Computed values

Crystal  System  Theory  Remark  Result
low-density non-crystalline InGaZnO4 (mass density 5.24 g/cm³)  O atom (bonded to 1 In, 1 Ga and 1 Zn; 3.53 Å from the defect) at an O vacancy (charge 0; the missing O was bonded to 1 In and 2 Zn; nearest metals In at 1.7 Å, Zn at 1.7 Å, Zn at 2.9 Å, Ga at 3.1 Å and Ga at 3.3 Å)  HSE06 on r2SCAN geometries  such values missed their lab check; a learned potential made the glass  ¹⁷O NMR quadrupolar coupling parameter C_Q 5.68 MHz
a 2-atom Cu cluster on α-cristobalite SiO2(101) with 2.4 OSiMe3 and 2.4 OH per nm²  lowest form found, unreacted with the surface  HSE06+D3(BJ)//r2SCAN+rVV10  the same calculation in r2SCAN+rVV10 missed its lab check; may include a change of the surface itself; an atom lies within the surface  per-atom atomization energy of the supported cluster, to free atoms and the bare surface 1.59 eV